Computed values

With SevenNet-l3i5 (machine-learned potential), we obtain for a neutral Sr vacancy defect in CoRuSi2Sr2 (space group P-4m2) (24-atom cell, from the pure elements) a ΔEf of 1.80 eV.
With r²SCAN, we obtain for a neutral O interstitial in Ba2HfO6Sc (space group Fm-3m) (30-atom cell, from the pure elements) a ΔEf of 0.89 eV.
With PBEsol, we obtain for a neutral Ge-on-Ni antisite in Y2NiGe3 (space group P6/mmm) (24-atom cell, from the pure elements) (remark: doubtful) a ΔEf of 1.76 eV.
Calculations on neutral antisite Ti on the Ge sublattice in Ge2SiTi6 (space group P31m) (54-atom cell, from the pure elements) with r²SCAN yield a ΔEf of 3.30 eV.
With PBEsol, we obtain for a neutral N vacancy defect (next to 1 Cr, 1 Ti and 4 Zr) in CrN5Ti2Zr2 (space group I4/mmm) (50-atom cell, from the pure elements) a ΔEf of 2.93 eV.
Calculations on neutral antisite In on the Te sublattice in AgCuIn2Se2Te2 (space group C2) (32-atom cell, from the pure elements) with PET-MAD-S 1.6 (machine-learned potential) yield a ΔEf of 1.56 eV.
With HSE06, we obtain for a neutral Sc vacancy defect (next to 2 As and 4 Sb) in ordered ScAs0.25Sb0.75 (space group Cmmm) (32-atom cell, from the pure elements) (remark: doubtful: it includes the strain energy of another functional's geometry) a ΔEf of 4.57 eV.
Calculations on a neutral Y interstitial in As6La5Y (space group C2/m) (36-atom cell, from the pure elements) with r²SCAN yield a ΔEf of 2.39 eV.
Calculations on a neutral Ca-on-Ni antisite in CaNi4Al8 (space group C2/m) (26-atom cell, from the pure elements) with r²SCAN-L (remark: doubtful: it includes the strain energy of another functional's geometry) yield a ΔEf of 4.63 eV.
Calculations on a neutral Zn vacancy defect (site 7 of 7) in Se5Te2Zn7 (space group R3m) (42-atom cell, from the pure elements) with PET-OMat-S (machine-learned potential) yield a ΔEf of 2.79 eV.
Calculations on a neutral Li vacancy defect in Cl6IrLiNa2 (space group R3) (40-atom cell, from the pure elements) with PBEsol yield a ΔEf of 3.37 eV.
Calculations on a neutral Ga vacancy defect (4-fold site) in Ag2CaGa2 (space group P4/nmm) (30-atom cell, from the pure elements) with PET-MAD-S 1.6 (machine-learned potential) yield a ΔEf of 0.90 eV.